Calculated properties

## Ti$_2$NbHfSi$_4$ [Pmmm, #47], at 10 GPa
RPBE results
DOS within ~0.2 eV of E$_F$: 0.509 states/eV per atom

## HfTi$_2$SrO$_6$ [R32, #155]
DFT-HSE06 results
maximum local spin moment: 0.604 μB

## 6H-SiC [P6$_3$mc, #186], under biaxial strain of +2% in the (0001) plane
PET-OMat-S+D3(BJ) (machine-learned potential) results
E(ε) − E(0): 14.65 meV/atom
average in-plane stress (tensile positive): 10.94 GPa

## CrNbN$_2$ [Pmm2, #25], uniaxial [001] strain of -1.2%
WC results
average volume per atom: 9.3 Å3/atom

## Ni$_2$PtSi$_6$ [I4/mmm, #139], at 4.5 GPa
DFT-PBEsol results
unit-cell edge length a: 3.841 angstrom
c: 16.66 angstrom
crystal density: 6.498 g/cm³
average nearest-neighbor distance: 2.342 angstrom
⟨d⟩ from the Pt site to its 8 NNs: 2.461 angstrom

## PbGe [F-43m], -0.8% uniaxial strain along [111]
DFT (LDA) results
DOS within ~0.2 eV of E$_F$: 0.163 states/eV per atom
average band velocity magnitude at E$_F$: 8.369 10⁵ m/s
E(ε) − E(0): 0.496 meV/atom
uniaxial tensile stress (negative in compression): -0.622 GPa

## fluorite-type CoSi2 [Fm-3m], -2% biaxial strain in the (001) plane
GFN1-xTB (tight binding) results
E(ε) − E(0): 5.474 meV/atom
average in-plane stress (tensile positive): -2.953 GPa

## TaAlCa$_2$O$_6$ [I4/m, #87], at 16 GPa
DFT (LDA) results
average volume per atom: 10.0 Å3/atom

## HT-clinoenstatite MgSiO$_3$, under biaxial strain of -1% in the (010) plane
HSE06@PBE results
calculated E$_g$: 6.47 eV
experimental value: unstrained MgSiO3 (enstatite, Pbca): band gap 8.8 eV (300 K, normal-incidence specular reflectance)

## K3Na3Cu6As4 [Cm], -2.25% biaxial strain in the (001) plane, other dimensions held
PBE+D3 results
calculated E$_g$: 0.63 eV

## Hf$_2$N$_2$S [P6$_3$/mmc, #194]
revPBE results
effective mass of electrons: 0.45 mₑ

## Zn$_5$Er [P6/mmm, #191]
DFT-PBE results
spin polarization near E$_F$: -72.19 %
maximum local spin moment: 2.433 μB